monoclinic Ba2BiO6Ta, light: sun, lifetime: 1, gap: HSE06, bands: semilocal, hole mobility: 0.98 by a device simulation on DFT inputs (remark: with an input set by hand) -> mobility of holes in the cell 1.0 cm²/(V s)